Calculated properties

When the (110) tetragonal intermetallic Ba2Zn surface in I4/mmm, #139 (11.5 Å film) is calculated with r2SCAN+SOC, the calculated bandgap energy is 0.00 eV.